DFT results

ordered Ta₀.₅Nb₀.₅N (P3̄m1, no. 164) by LDA → electronic DOS in a window of about ±0.4 eV centered on the Fermi energy 0.288 states/eV per atom
GeS2 (Pa-3) by LDA → electronic DOS in a window of about ±0.4 eV centered on the Fermi energy 0.409 states/eV per atom
Cu₂HgGeS₂Se₂ (Fmm2, no. 42) by r2SCAN → volume per atom 21.5 Å3/atom
CuPdAu7 (P-31c) by PBEsol → E_f -0.03 eV/atom
TlPtF₃ (Pm3̄m, no. 221) by BLYP → min. optical phonon freq. at Γ (imag. as negative) 28.63 cm⁻¹
Pt₄NiAl₂Si₃ (Amm2, no. 38) by PBEsol+DMFT → largest local d moment surviving at long times in the paramagnet 0.027 Bohr magnetons, instantaneous d-shell moment (maximum over sites) 0.925 Bohr magnetons, ratio of the quasiparticle effective mass to the band mass 1.019
Zn₆STe₅ (P3m1, no. 156) by Stillinger-Weber (force field) → bulk elastic modulus 66 GPa
C₁₀H₈FNO₂S (P1̄, no. 2) by SevenNet-0+D3(BJ) (machine-learned potential) → E_f -0.22 eV/atom
UCo₅Si₃ (P4/mmm, no. 123), +2.25% biaxial strain in the (001) plane by PBEsol → volume per atom 12.6 Å3/atom
BaSrCuAsO (P1̄, no. 2) by r2SCAN+D4 → E_f -1.60 eV/atom
KrF₃ (P2₁/c, no. 14) by rVV10 (remark: without LO-TO splitting) → ω_max(Γ) 549 cm⁻¹
Ta2Ir5Mn (Amm2) by rSCAN → electronic DOS in a window of about ±0.2 eV centered on the Fermi energy 0.413 states/eV per atom, spin polarization near the Fermi level 9.51 %, maximum site-projected spin moment 3.494 Bohr magnetons
HfTa (Pm3̄m, no. 221), -0.75% biaxial strain in the (001) plane by HSE06 → volume per atom 20.3 Å3/atom
211 MAX phase Ta₂AlC, at 15 GPa by M11-L → electronic DOS in a window of about ±0.2 eV centered on the Fermi energy 0.277 states/eV per atom
TaMoCo₄Al₂ (P4/mmm, no. 123) by WC → electronic DOS in a window of about ±0.2 eV centered on the Fermi energy 0.774 states/eV per atom, spin polarization near the Fermi level -18.47 %, maximum site-projected spin moment 0.958 Bohr magnetons
PbMg₄SSe₄ (R3m, no. 160), on the lattice of PbCd4SSe4 by GW (G0W0 from PBEsol) → theoretical bandgap 2.08 eV
C3I3N3 (R-3c) by HSE06+D3(BJ) → volume per atom 21.4 Å3/atom
Cs3RbS2 (P-4m2) by HSE06 → theoretical bandgap 2.77 eV
Heusler MgNi₂Sb by r2SCAN → theoretical bandgap 0.00 eV
CsBrI₆ (R3̄m, no. 166) by PBEsol (remark: doubtful) → optical reflectance for 589 nm light 38.95 %, extinction coefficient at 589 nm 1.423
Cd₆S₂Se₃Te (Cm, no. 8) by HSE06 → E_f -0.73 eV/atom
ordered Cs₀.₅K₂.₅P (P3m1, no. 156) by r2SCAN → modulus of rigidity (Hill average) 6.10 GPa, VRH Young's modulus 16.12 GPa, C11 25.01 GPa, C12 14.10 GPa, C13 7.16 GPa
CoMo₂Ni₃GeSi₅ (P4mm, no. 99) by PBEsol → total magnetic moment per atom 0.03 Bohr magnetons per atom
W5Mn (Cmmm) by r2SCAN → total magnetic moment per atom 0.34 Bohr magnetons per atom
A15 V₃Co by TASK → electronic DOS in a window of about ±0.2 eV centered on the Fermi energy 0.591 states/eV per atom
CaRh₂O₆ (P3̄1m, no. 162) by r2SCAN (remark: doubtful: the average over energy may be far from the value at the Fermi level itself, and can even change the other way) → electronic DOS in a window of about ±0.2 eV centered on the Fermi energy 0.467 states/eV per atom
D1a MoNi₄, +0.75% uniaxial strain along [110] by PET-OMat-S (machine-learned potential) → strain-induced change in total energy 0.386 meV per atom, uniaxial stress (tension positive) 1.465 GPa
BaGe7P12 (R-3) by r2SCAN → orientationally averaged effective hole mass (harmonic average) 0.467 m_e
Al₃BP₄ (R3m, no. 160) by r2SCAN → volume per atom 18.3 Å3/atom
C₆H₆In₂F₂O₄ (P1̄, no. 2) by HSE06+D3 → volume per atom 11.3 Å3/atom
MgTi₃Fe₈ (R3m, no. 160) by BEEF-vdW (remark: doubtful: it includes the strain energy of another functional's geometry) → E_f -0.19 eV/atom
V₂SnPt₂Se₁₀ (Cm, no. 8) by r2SCAN+D3(BJ) → total magnetic moment per atom 0.16 Bohr magnetons per atom